First-principles data

crystal & symmetry & case & theory & remark & Voronoi spin population of the atom [electrons] \\
\hline
Si & - & defect pair of substitutional platinum and oxygen at an interstitial site, charge +1, spin 1/2, about Cs symmetry, nucleus: Pt with 4 Si at 2.33 to 2.37 Å, part of the defect and with the most spin & r2SCAN on HSE06 geometries & probably depends on the cell's size & 0.144 \\
4H-SiC & No. 186 & defect pair of substitutional phosphorus on the silicon site and a silicon-site vacancy, 4H polytype, charge -2, spin 1/2, on the hexagonal site of Si and the quasi-cubic site of Si, about C1 symmetry, nucleus: Si with 4 C at 1.83 to 1.91 Å, 1.83 Å from the atom with the most spin, the higher in isotropic coupling's size of 2 such & r2SCAN on HSE06 geometries & - & 0.010 \\